Computed values

1. NiBi2 (C2/m): r²SCAN number of electrons in occupied 3d states per Ni atom 8.9, Ni 3d-band center vs. E_F (occupied states) -1.93 eV, number of electrons in occupied 6s states per Bi atom 1.9, Bi 6s-band center vs. E_F (occupied states) -10.98 eV, number of electrons in occupied 6p states per Bi atom 3.2, Bi 6p-band center vs. E_F (occupied states) -3.13 eV
2. Rb2AgF3 (C2/c): r2SCAN shifted to the HSE06 gap direct absorption onset at α = 1 μm⁻¹ 4.89 eV, calculated excess of the optical onset over the energy gap 0.75 eV, direct absorption onset at α = 10 μm⁻¹ 6.29 eV, α_dir(589 nm) 0.00 per μm, ideal solar cell efficiency for a 0.5 μm thick absorber with direct absorption only 0.0 %
3. Ag(BF4)F (P4/n): r²SCAN C11 41.4 GPa, C12 33.4 GPa, C13 2.7 GPa, C33 196 GPa, C44 7.2 GPa, C66 4.8 GPa
4. SrFeTeO6 (C2): r2SCAN+U formation energy per atom -1.83 eV per atom
5. Ti2CAs (R3m): r²SCAN number of electrons in occupied 3d states per Ti atom 2.9, Ti 3d-band center vs. E_F (occupied states) -2.55 eV, number of electrons in occupied 2p states per C atom 3.4, C 2p-band center vs. E_F (occupied states) -3.43 eV, number of electrons in occupied 4s states per As atom 1.6, As 4s-band center vs. E_F (occupied states) -11.31 eV
6. Ba5Mg2Zn (Pbam): r²SCAN (remark: metallic, and in good metals electrons carry most of the heat) bulk modulus divided by modulus of rigidity 1.71, longitudinal sound velocity v_L 2.56 km/s, transverse elastic wave velocity v_t 1.47 km/s, average elastic wave velocity v_m 1.63 km/s, Debye temperature θ_D 137 K, minimum phonon thermal conductivity 0.24 W/(m·K)
7. YSiF7 (P21/c): r²SCAN average Y Bader charge 2.47 e, average Si Bader charge 3.43 e, average F Bader charge -0.84 e
8. Ba2PdZn6Al (R-3m): r²SCAN average interband contribution to Im(ε) in the 800–2500 nm range 42
9. Ca2Ir2Sn3 (C2/m), 119Sn nuclear gamma resonance (NGR) spectrum: r²SCAN average Mössbauer isomer shift (IS) referenced to CaSnO3 or SnO2 1.74 mm/s
10. GdIn3 (Pm-3m): r²SCAN largest spin magnetic moment in an atom-centered sphere 7.22 Bohr magnetons
11. Eu2Pt2O7 (Fd-3m): r²SCAN logarithmic volume derivative of the magnetic moment 0.26, bulk modulus under hydrostatic loading 195 GPa
12. C2H5K2NO5S2 (P21/c): r2SCAN+SOC energy separation of the spin-split valence bands 0.00 meV, valence-band linear Rashba/Dresselhaus spin-splitting coefficient 0.00 eV Å, SOC-induced conduction-band spin splitting 0.00 meV, spin-splitting parameter α of the conduction band 0.00 eV Å